Q: What does G0W0 with spin-orbit coupling give for As16S17 in P1?
A: The calculated E_gap is 3.08 eV.

Task: estimate the DFT-HSE06 result for the barium cadmium bromide Ba2CdBr6 in P21/c.
Answer: calculated E_gap 4.65 eV